Mg/Nb co-substituted Pca2₁ HfO₂ (Mg on 6.25% of cation sites, Nb on 12.5% of cation sites), zero pressure, one Hf₂₆Nb₄Mg₂O₆₄ SQS by r²SCAN+rVV10 → effective coordination number of Nb 6.4, mean bond length of Nb 2.038 Å, effective coordination number of Hf 6.7, mean bond length of Hf 2.125 Å, effective coordination number of Mg 6.2, mean bond length of Mg 2.144 Å